{"formula": "amorphous Si₃N₄ substrate covered with NH₂ at 4.3 per nm² and NH at 4.3 per nm²", "case": "etch step (*N)Si(OH)3 + H2O(g) + H2O(g) → *NH + H2O(g) + Si(OH)4(g) (H2O breaking the last Si-N back bond, with a second H2O as the proton's relay; once the site has reacted with 2 H2O), reaction site: Si, initial bonds to O: 1.63, 1.64 and 1.64 Å, to N: 1.71 Å, bond broken: 1.71 Å, cell area: 1.16 nm²", "xc": "r2SCAN+rVV10", "remark": "its edge-sharing tetrahedra may be unusually reactive; one patch of a glass that a learned potential made; one site of one small amorphous model; the surface is metastable, as it has a lower form", "product N-H bond length (new bond) [Å]": 1.01}
{"formula": "an extra Pb atom in hydrogenated amorphous silicon nitride (SiN:H) with 20% H", "case": "charge 0, mean over cells", "xc": "r2SCAN", "remark": "the glass is a bond-switching model; a saddle is unconfirmed", "Bader charge of lead (Pb) at the saddle point of the diffusion hop [e]": 1.03, "total magnetic moment at the transition state of migration [μ_B]": 0.0, "d_min(Pb–X), X = any atom, migration saddle point [Å]": 2.19, "E_strain(TS) of the amorphous host, migration [eV]": 5.92}
{"formula": "excess Y atom in non-crystalline Ta₃₉Al₁₄N₄₇", "case": "atom relaxed after insertion at the largest voids, unweighted mean over sites", "xc": "PBEsol on r2SCAN geometries", "remark": "the same calculation in r2SCAN missed its lab check; a learned potential made the glass; other atoms move most in some hops; single hops understate the barrier to diffusion", "E_m of the easiest single hop [eV]": 1.93, "insertion energy at the transition state of the easiest hop, with respect to bulk Y [eV]": 1.29}
{"formula": "Al₃Ru₂", "sg": "I4/mmm", "case": "antimony impurity atoms dissolved, chemical potentials bounded by the elemental phases or spontaneous vacancy formation, competing compounds not considered", "xc": "RPBE on r2SCAN geometries", "remark": "the same calculation in r2SCAN missed its lab check; this route is in doubt", "equilibrium activation energy for diffusion by the Ru vacancy mechanism, relative to its most stable site (Ru-rich limit) [eV]": 8.05, "activation energy for Al-vacancy-mediated diffusion at equilibrium under Ru-rich conditions, referenced to the most stable site [eV]": 2.63, "activation energy for Ru-vacancy-mediated diffusion at equilibrium under Al-rich conditions, referenced to the most stable site [eV]": 3.57, "equilibrium activation energy for diffusion by the Al vacancy mechanism, relative to its most stable site (Al-rich limit) [eV]": 3.75}
{"formula": "fluorinated (001) surface of monoclinic HfO₂ with a bridging F coverage of 7.6 nm⁻²", "case": "B atom (bonded to 4 H and B; 1.8 Å above the adsorbate-free surface's top heavy atom) of intact adsorbed B2H6, θ = 0.95 nm⁻²", "xc": "PBEsol ΔSCF on r2SCAN+rVV10 geometries", "remark": "not checked against measurements; one of several forms of this termination; the surface is metastable, as it has a lower form; at best metastable, as a reacted form is lower", "B 1s core-level shift with respect to B bound to 4 H and another B in gaseous B₂H₆ [eV]": -0.47}
{"formula": "one zirconium atom on an unsupported 1T-phase ZrS₂ monolayer with one sulfur vacancy on the upper side", "case": "at the site where it settles coming from above", "xc": "r2SCAN+rVV10", "atoms-in-molecules (AIM) charge on Zr [e]": 1.01, "Zr magnetic moment (Hirshfeld) [μ_B]": 0.00, "net spin moment [μ_B]": 0.0, "minimum Zr–S distance [Å]": 2.43, "minimum Zr-Zr distance [Å]": 3.08}
{"formula": "In dangling bond (backed by two As and two O) with added H near the interface of Al2O3 on In-terminated InAs(001)", "case": "1.0 Å inside InAs from interface 1, the cation-terminated top InAs (001) surface capped by Al₂O₃", "xc": "r2SCAN", "remark": "one site in one model; this method missed its lab check", "In-H bond length, charge state 0 [Å]": 1.806, "indium–hydrogen harmonic stretching wavenumber, charge state 0 [cm⁻¹]": 1566, "anharmonic ν(In-H), q = 0 [cm⁻¹]": 1530, "In-D stretch frequency in the harmonic approximation, charge state 0 [cm⁻¹]": 1112, "anharmonic ν(In-D), q = 0 [cm⁻¹]": 1094}
{"formula": "V_S–F pair near the amorphous HfO₂/1L MoS₂ heterointerface", "case": "1.5 Å from interface 1, on the MoS₂ monolayer side", "xc": "HISS", "remark": "one site in one model; a nearby site is lower; a lower state of another sort isn't counted; a broken-symmetry spin state; not checked against measurements", "binding energy E_b referenced to an isolated F atom, positive for a bound state, with the defect charge unchanged at -1 [eV]": 3.51}